DFT results

Within BEEF-vdW, a neutral Ga-on-Pd antisite in PdGa5 (I4/mcm) (24-atom cell, Pd-rich) (remark: doubtful: it includes the strain energy of another functional's geometry) is found to have a defect formation energy of 2.52 eV.
a trigonal Ti2Rh3Cu(10-10) slab (No. 164) (3.7 Å thick layer) was studied in r2SCAN+SOC (remark: doubtful: it includes the strain energy of another functional's geometry), where its surface energy equals 2.41 J/m².
The (100) surface of AgCuF3 (Pnma) (8.3 Å film) was studied in PBEsol, where its mean distance to the nearest neighbour equals 1.986 Å and its distance between the film's outermost nuclei equals 7.362 Å.
Ir(Co) in monoclinic CaCoGa4 (No. 11) (1 in every 4 substituted) was studied in HSE06, where its density of states within about 0.4 eV of the Fermi level equals 0.374 states/eV per atom.
Within PBEsol+DMFT, a thin film exposing the (010) face of Fe2P2O7 (around 12 angstroms thick, outermost iron swapped out for tin) is found to have a largest lasting moment of a d shell in the paramagnet of 3.881 μB and a largest instantaneous moment of a d shell of 3.896 μB.
Si substituting for O in SrRu2O6 (P-31m) (16.7% Si) was studied in r2SCAN, where its lattice constant a equals 5.590 Å, its lattice constant c equals 4.372 Å, its mean distance from the doped site to its 2 nearest neighbours equals 1.980 Å and its change in volume per atom equals -4.183 %.
tetragonal K2LiScCl6 (No. 87) was studied in PBEsol, where its lowest optical phonon at the zone centre (negative if imaginary) equals 19.31 cm⁻¹.
A vanadium-for-nickel substitution in rhombohedral LaNiO3 (25% V doping) was studied in r2SCAN+rVV10 (remark: doubtful: the average over energy may be far from the value at the Fermi level itself, and can even change the other way), where its density of states within about 0.4 eV of the Fermi level equals 0.227 states/eV per atom and its spin polarisation near the Fermi level equals 54.74 %.
a monoclinic Fe2IrRh6(100) slab (No. 12) (12.4 Å thick layer) was studied in BEEF-vdW, where its density of states within about 0.2 eV of the Fermi level equals 1.383 states/eV per atom, its spin polarisation near the Fermi level equals 12.69 % and its largest spin moment on one atom equals 2.946 μB.
Within HSE06, triclinic CoPd2Ge7Sb (No. 1) is found to have a density of states within about 0.4 eV of the Fermi level of 0.275 states/eV per atom.
a triclinic KCl3(001) slab (No. 2) (15.2 Å thick layer) was studied in r2SCAN, where its electron affinity equals 4.57 eV.
V(Rh)^{×} in a sheet of RhTeBr (36-atom supercell) was studied in SCAN+rVV10, where its calculated widest gap near the Fermi level equals 0.328 eV and its calculated gap between filled and empty levels equals 0.000 eV.
a tetragonal ordered Mg0.75Zn0.25O(100) slab (No. 129) (4.5 Å thick layer) was studied in rigid-ion Morse (force field), where its surface energy equals 2.03 J/m².
V(F)^{×} in isokite (CaMgPO4F) (32-atom supercell) was studied in TM, where its net spin moment of the cell equals 1 μB and its largest spin moment on one atom equals 0.054 μB.
tetragonal Ag2GaBO4 (No. 82) was studied in MACE-MPA-0 (machine-learned potential), where its bulk modulus equals 125 GPa.
Al(Ti) in trigonal TiSi2 (No. 153) (1 in every 9 substituted) was studied in r2SCAN, where its lattice constant a equals 4.707 Å, its lattice constant c equals 6.568 Å, its mean distance from the doped site to its 10 nearest neighbours equals 2.736 Å and its change in volume per atom equals 0.266 %.